Crystal  Case  Functional  Remark  Result
monoclinic (P21/c) HfO2 with Y on 12.5% of the cation sites and compensating vacancies on 3.12% of the O sites  clamped to the polar phase's (111) plane at +2% biaxial strain, in its own lowest orientation, one quasi-random Hf28Y4O62 cell  HSE06 on r2SCAN+rVV10 geometries  not checked against measurements  theoretical electronic band gap (counting any defect levels) 5.31 eV
antipolar orthorhombic (Pbca) HfO2 with Sc on 6.25% of the cation sites and F on 3.12% of the anion sites  stress-free, one quasi-random Hf30Sc2O62F2 cell  HSE06 on r2SCAN+rVV10 geometries  not checked against measurements  theoretical electronic band gap (counting any defect levels) 6.03 eV
Ga-doped rocksalt Al0.67Sc0.33N with 50% of the cation sites substituted  stress-free, one quasi-random Ga24Sc16Al8N48 cell  DFT (LDA)  the same calculation in HSE06 missed its lab check  theoretical electronic band gap (counting any defect levels) 1.71 eV
Al0.83Sc0.17N:Lu (2.08 cat%), layered hexagonal structure with the layers fixed flat  stress-free, one quasi-random Al39Sc8LuN48 cell  HSE06 on r2SCAN+rVV10 geometries  this method missed its lab check  theoretical electronic band gap (counting any defect levels) 3.44 eV
polar o-phase of Hf0.5Zr0.5O2 (Pca2_1) with Si substituting 3.12% of the cations and 3.12% of the O sites left vacant without charge compensation  stress-free, one quasi-random Zr16Hf15SiO62 cell  DFT (LDA)  not checked against measurements  theoretical electronic band gap (counting any defect levels) 1.33 eV
Ba-doped m-ZrO2 (P21/c), 6.25 cat% Ba, with 3.12% compensating O vacancies  clamped to the polar phase's (001) plane at 0% biaxial strain, in its own lowest orientation, one quasi-random Zr30Ba2O62 cell  r2SCAN+rVV10  not checked against measurements  theoretical electronic band gap (counting any defect levels) 4.25 eV
calcium-doped ZrO2 in the polar Pca2_1 phase, Ca on 3.12% of cation sites with compensating V_O on 1.56% of O sites  (111) film at +1% biaxial strain, one quasi-random Zr31CaO63 cell, lowest unconstrained path found for polarization reversal in 32 formula units  HSE06 on r2SCAN+rVV10 geometries  -  theoretical electronic band gap (at the transition state) 5.43 eV
La-doped rocksalt Al0.75Sc0.25N with 8.33% of the cation sites substituted  stress-free, one quasi-random Al32Sc12La4N48 cell  DFT (r2SCAN)  the same calculation in HSE06 missed its lab check  theoretical electronic band gap (counting any defect levels) 1.81 eV
antipolar Pbca-Hf0.5Zr0.5O2 with 6.25% of the host cations replaced by lanthanum and 1.56% of the oxygen sites left vacant to compensate  clamped to the polar phase's (001) plane at 0% biaxial strain, in its own lowest orientation, one quasi-random Hf15Zr15La2O63 cell  HSE06 on r2SCAN+rVV10 geometries  not checked against measurements  theoretical electronic band gap (counting any defect levels) 5.14 eV
polar orthorhombic (Pca2_1) HfO2, Gd on 12.5% of cation sites, Ge on 6.25% of cation sites, compensating O vacancies on 3.12% of O sites  stress-free, one quasi-random Hf26Gd4Ge2O62 cell  r2SCAN+rVV10  not checked against measurements; 4f levels left out  theoretical electronic band gap (counting any defect levels) 4.12 eV
the 180° domain wall on (21-30) in wurtzite MgSe  an IDB* with a kink every 2½ cells, whose step moves those kinks, at +3% biaxial strain across the polar axis  HSE06 on r2SCAN+rVV10 geometries  not checked against measurements; small changes of the gap are unreliable  theoretical electronic band gap (of a single domain, on the supercell's k-mesh) 3.24 eV; theoretical electronic band gap (with the walls, on the supercell's k-mesh) 3.21 eV; valence-band offset relative to a single domain 0.04 eV; CBM shift with respect to the single domain 0.01 eV
wurtzite GaN with Ca on 6.25% of the cation sites and compensating vacancies on 2.08% of the N sites  stress-free, one quasi-random Ga45Ca3N47 cell  HSE06 on r2SCAN+rVV10 geometries  this method missed its lab check  theoretical electronic band gap (counting any defect levels) 2.01 eV
Gd-doped rocksalt Al0.67Sc0.33N with 16.7% of the cation sites substituted  stress-free, one quasi-random Al24Sc16Gd8N48 cell  DFT (r2SCAN)  the same calculation in HSE06 missed its lab check; 4f levels left out  theoretical electronic band gap (counting any defect levels) 1.15 eV
Sb-doped rocksalt GaN with 4.17% of the cation sites substituted  stress-free, one quasi-random Ga46Sb2N48 cell  DFT (LDA)  the same calculation in HSE06 missed its lab check; an electronic state is unsure; a structure has almost no gap, so the k-mesh may be too coarse  theoretical electronic band gap (counting any defect levels) 0.00 eV
Sr-site-substituted SrTiO3 in the perovskite structure (1 Ba per 4 f.u.)  (001) film at -2% biaxial strain, space group Cmm2  HSE06 on r2SCAN+rVV10 geometries  not checked against measurements; for one orientation of the dopants; its symmetry isn't settled  theoretical electronic band gap 3.45 eV
polar orthorhombic (Pca21) Hf0.5Zr0.5O2 with Ga on 6.25% of the cation sites and compensating vacancies on 1.56% of the O sites  clamped to the polar phase's (001) plane at 0% biaxial strain, in its own lowest orientation, one quasi-random Hf15Zr15Ga2O63 cell  HSE06 on r2SCAN+rVV10 geometries  not checked against measurements  theoretical electronic band gap (counting any defect levels) 5.14 eV
Al-doped m-ZrO2 (P21/c), 6.25 cat% Al, with 1.56% compensating O vacancies  clamped to the polar phase's (111) plane at +2% biaxial strain, in its own lowest orientation, one quasi-random Zr30Al2O63 cell  r2SCAN+rVV10  not checked against measurements  theoretical electronic band gap (counting any defect levels) 4.19 eV
Al0.83Sc0.17N (wurtzite), In content 16.7% of cation sites  stress-free, one quasi-random Al32Sc8In8N48 cell  HSE06 on r2SCAN+rVV10 geometries  this method missed its lab check  theoretical electronic band gap (counting any defect levels) 3.97 eV
monoclinic (P21/c) Hf0.5Zr0.5O2 with Ca on 6.25% of the cation sites and compensating vacancies on 3.12% of the O sites  clamped to the polar phase's (111) plane at +2% biaxial strain, in its own lowest orientation, one quasi-random Hf15Zr15Ca2O62 cell  HSE06 on r2SCAN+rVV10 geometries  not checked against measurements  theoretical electronic band gap (counting any defect levels) 5.25 eV
PtSe2 (top)/ZrS2 (bottom) bilayer with antiparallel alignment and AbC BaC stacking  sites lettered from the bottom, anions in capitals, strained to a common lattice  optB86b-vdW  not checked against measurements  theoretical electronic band gap 0.26 eV
rutile-phase TiO2 containing 1 Al and 1 Ta in place of Ti atoms per 8 formula units  lowest arrangement found, (001) film at -2% biaxial strain, space group Cm  DD-PBE0 on r2SCAN+rVV10 geometries  not checked against measurements  theoretical electronic band gap 3.34 eV
zinc blende AlN doped with 29.2% Sc on the cation sites  stress-free, one quasi-random Al34Sc14N48 cell  DFT (LDA)  the same calculation in HSE06 missed its lab check  theoretical electronic band gap (counting any defect levels) 2.83 eV
antipolar Pbca-ZrO2 with 3.12% of the host cations replaced by magnesium and 1.56% of the oxygen sites left vacant to compensate  clamped to the polar phase's (001) plane at +3% biaxial strain, in its own lowest orientation, one quasi-random Zr31MgO63 cell  r2SCAN+rVV10  not checked against measurements  theoretical electronic band gap (counting any defect levels) 4.11 eV
α-PbO2 phase of TiO2 with 1 lead in place of titanium and 1 oxygen vacancy per 16 formula units  lowest arrangement found, stress-free, space group P1  HSE06 on r2SCAN+rVV10 geometries  not checked against measurements; the α-PbO2-type cell is partly reconstructed; the α-PbO2-type cell's phonons weren't tested  theoretical electronic band gap 3.78 eV
rock salt GaN with Ca on 16.7% of the cation sites and Zr on 16.7% of the cation sites  stress-free, one quasi-random Ga32Ca8Zr8N48 cell  HSE06 on r2SCAN+rVV10 geometries  this method missed its lab check  theoretical electronic band gap (counting any defect levels) 2.75 eV
(Sc, Ta) co-doped SrHfO3 perovskite (1 Sc and 1 Ta on Hf sites per 8 f.u.)  lowest arrangement found, stress-free, space group P-1  HSE06 on r2SCAN+rVV10 geometries  not checked against measurements  theoretical electronic band gap 5.10 eV
Mg/Hf co-substituted wurtzite AlN with cation-site fractions of 4.17% Mg and 4.17% Hf  stress-free, one quasi-random Al44Mg2Hf2N48 cell  DFT (r2SCAN)  the same calculation in HSE06 missed its lab check  theoretical electronic band gap (counting any defect levels) 4.46 eV
rutile-type TiO2  (101) film strained 25% of the way to the lattice of MoO2, space group P1  HSE06 on r2SCAN+rVV10 geometries  not checked against measurements; its symmetry isn't settled  theoretical electronic band gap 3.42 eV
antiparallel bilayer PtS2 with AbC AcB stacking  under a vertical pressure of 8 GPa, sites lettered from the bottom, anions in capitals  HSE06 on r2SCAN+rVV10 geometries  not checked against measurements  theoretical electronic band gap 1.51 eV
m-HfO2 (P21/c) with 12.5 cat.% Si filling consecutive cation layers one by one along the polar phase's a axis  stress-free, Hf28Si4O64 cell  HSE06 on r2SCAN+rVV10 geometries  not checked against measurements  theoretical electronic band gap (counting any defect levels) 5.47 eV
polar orthorhombic (Pca21) HfO2 with Sc on 6.25% of the cation sites and Ta on 6.25% of the cation sites  stress-free, one quasi-random Hf28Sc2Ta2O64 cell  r2SCAN+rVV10  not checked against measurements  theoretical electronic band gap (counting any defect levels) 4.25 eV
perovskite SrTiO3  (111) film at -0.5% biaxial strain, space group P-1  DD-PBE0 on r2SCAN+rVV10 geometries  not checked against measurements; its symmetry isn't settled  theoretical electronic band gap 3.35 eV